First-principles data

At the r2SCAN+U level, Mn$_{7}$P$_{6}$O$_{24}$ in P$\bar{1}$ shows an average QTAIM charge of Mn of 1.80 e, an average QTAIM charge of P of 3.89 e and an average QTAIM charge of O of -1.50 e. According to DFT (r2SCAN), W$_{5}$As$_{4}$ in I4/m has an average QTAIM charge of W of 0.53 e and an average QTAIM charge of As of -0.67 e. According to DFT (r2SCAN), GdLaO$_{3}$ in Pnma has an average QTAIM charge of La of 2.10 e, an average QTAIM charge of Gd of 2.11 e and an average QTAIM charge of O of -1.40 e. According to DFT (r2SCAN), BiAgLi$_{2}$ in F$\bar{4}$3m has an average QTAIM charge of Li of 0.88 e, an average QTAIM charge of Ag of -0.55 e and an average QTAIM charge of Bi of -1.20 e. According to DFT (r2SCAN), Nb2Co2InSb in I-42d has an average QTAIM charge of Nb of 1.13 e, an average QTAIM charge of Co of -0.94 e, an average QTAIM charge of In of -0.08 e and an average QTAIM charge of Sb of -0.30 e. According to r2SCAN+rVV10, SnGe$_{2}$Se$_{3}$ in P3m1 has an average QTAIM charge of Sn of 0.88 e, an average QTAIM charge of Ge of 0.69 e and an average QTAIM charge of Se of -0.75 e. At the r2SCAN+U level, MgTaMoO6 in P42nm shows an average QTAIM charge of Mg of 1.77 e, an average QTAIM charge of Ta of 3.05 e, an average QTAIM charge of Mo of 2.71 e and an average QTAIM charge of O of -1.26 e. According to DFT (r2SCAN), Cu$_{4}$PtZr in F$\bar{4}$3m has an average QTAIM charge of Zr of 1.76 e, an average QTAIM charge of Pt of -1.09 e and an average QTAIM charge of Cu of -0.17 e. According to DFT (r2SCAN), PdCeRa$_{2}$O$_{6}$ in Fm$\bar{3}$m has an average QTAIM charge of Ra of 1.62 e, an average QTAIM charge of Ce of 2.26 e, an average QTAIM charge of Pd of 1.48 e and an average QTAIM charge of O of -1.16 e. According to r2SCAN+U+rVV10, MoCs$_{2}$Br$_{2}$Cl$_{4}$ in I4/mmm has an average QTAIM charge of Cs of 0.87 e, an average QTAIM charge of Mo of 1.93 e, an average QTAIM charge of Br of -0.60 e and an average QTAIM charge of Cl of -0.62 e. According to DFT (r2SCAN), Ir$_{2}$CoSc$_{3}$ in Cmmm has an average QTAIM charge of Sc of 1.57 e, an average QTAIM charge of Co of -1.07 e and an average QTAIM charge of Ir of -1.82 e. According to DFT (r2SCAN), Pb$_{2}$TiO$_{9}$As$_{2}$ in P2$_{1}$/c has an average QTAIM charge of Pb of 1.52 e, an average QTAIM charge of Ti of 2.36 e, an average QTAIM charge of As of 2.81 e and an average QTAIM charge of O of -1.23 e. At the r2SCAN+U level, VMgSiO$_{5}$ in Cc shows an average QTAIM charge of Mg of 1.78 e, an average QTAIM charge of V of 2.23 e, an average QTAIM charge of Si of 3.31 e and an average QTAIM charge of O of -1.46 e. According to DFT (r2SCAN), Rh2Pt2Cu in C2/m has an average QTAIM charge of Rh of 0.10 e, an average QTAIM charge of Pt of -0.28 e and an average QTAIM charge of Cu of 0.36 e. According to DFT (r2SCAN), LaMgCo2Ge2 in P4mm has an average QTAIM charge of La of 1.37 e, an average QTAIM charge of Mg of 1.46 e, an average QTAIM charge of Co of -0.42 e and an average QTAIM charge of Ge of -1.00 e. According to r2SCAN+U+rVV10, Cu$_{2}$Ag$_{2}$Cl$_{7}$ in P$\bar{1}$ has an average QTAIM charge of Ag of 0.76 e, an average QTAIM charge of Cu of 0.98 e and an average QTAIM charge of Cl of -0.50 e. According to DFT (r2SCAN), BaPtSnSi2 in I4mm has an average QTAIM charge of Ba of 1.25 e, an average QTAIM charge of Pt of -1.47 e, an average QTAIM charge of Sn of -0.09 e and an average QTAIM charge of Si of 0.15 e. According to DFT (r2SCAN), CrV$_{2}$Ti in P4/mmm has an average QTAIM charge of Ti of 0.67 e, an average QTAIM charge of V of -0.06 e and an average QTAIM charge of Cr of -0.56 e. At the r2SCAN+rVV10 level, MgEr$_{2}$Se$_{4}$ in Fd$\bar{3}$m shows an average QTAIM charge of Er of 1.91 e, an average QTAIM charge of Mg of 1.66 e and an average QTAIM charge of Se of -1.37 e. At the DFT (r2SCAN) level, Zn$_{4}$MnMg in F$\bar{4}$3m shows an average QTAIM charge of Mg of 1.59 e, an average QTAIM charge of Mn of 0.34 e and an average QTAIM charge of Zn of -0.48 e. At the DFT (r2SCAN) level, PtPd$_{5}$Sc$_{6}$ in Immm shows an average QTAIM charge of Sc of 1.62 e, an average QTAIM charge of Pd of -1.54 e and an average QTAIM charge of Pt of -2.01 e. According to DFT (r2SCAN), LaVO$_{2}$(IO$_{3}$)$_{4}$·H$_{2}$O in P2$_{1}$ has an average QTAIM charge of La of 2.35 e, an average QTAIM charge of V of 2.30 e, an average QTAIM charge of H of 0.64 e, an average QTAIM charge of I of 2.72 e and an average QTAIM charge of O of -1.12 e. At the DFT (r2SCAN) level, Ir2ZnSi in P4/mmm shows an average QTAIM charge of Ir of -1.14 e, an average QTAIM charge of Zn of 0.58 e and an average QTAIM charge of Si of 1.69 e. According to DFT (r2SCAN), V$_{2}$K$_{2}$Rb$_{2}$O$_{7}$ in C2/m has an average QTAIM charge of Rb of 0.87 e, an average QTAIM charge of K of 0.87 e, an average QTAIM charge of V of 2.22 e and an average QTAIM charge of O of -1.13 e. According to DFT (r2SCAN), Nb$_{6}$TiCs$_{2}$O$_{18}$ in P$\bar{3}$m1 has an average QTAIM charge of Cs of 0.92 e, an average QTAIM charge of Ti of 2.42 e, an average QTAIM charge of Nb of 2.87 e and an average QTAIM charge of O of -1.19 e. At the r2SCAN+U+rVV10 level, Fe$_{3}$LiCl$_{8}$ in C2/m shows an average QTAIM charge of Li of 0.91 e, an average QTAIM charge of Fe of 1.47 e and an average QTAIM charge of Cl of -0.67 e. According to r2SCAN+rVV10, LaSb in P4/mmm has an average QTAIM charge of La of 1.29 e and an average QTAIM charge of Sb of -1.29 e. At the DFT (r2SCAN) level, GaNiCa in P4/nmm shows an average QTAIM charge of Ca of 1.34 e, an average QTAIM charge of Ni of -0.60 e and an average QTAIM charge of Ga of -0.74 e. At the DFT (r2SCAN) level, Ru$_{2}$ZrP$_{2}$ in I4/mmm shows an average QTAIM charge of Zr of 1.73 e, an average QTAIM charge of Ru of -0.36 e and an average QTAIM charge of P of -0.51 e. At the DFT (r2SCAN) level, L10 PtZn in P4/mmm shows an average QTAIM charge of Pt of -0.68 e and an average QTAIM charge of Zn of 0.68 e. At the DFT (r2SCAN) level, Ga$_{2}$Co$_{4}$FeV in R$\bar{3}$m shows an average QTAIM charge of V of 1.03 e, an average QTAIM charge of Fe of 0.38 e, an average QTAIM charge of Co of -0.41 e and an average QTAIM charge of Ga of 0.11 e. At the r2SCAN+rVV10 level, CdCaK$_{2}$As$_{2}$ in P$\bar{4}$m2 shows an average QTAIM charge of K of 0.76 e, an average QTAIM charge of Ca of 1.35 e, an average QTAIM charge of Cd of 0.22 e and an average QTAIM charge of As of -1.54 e.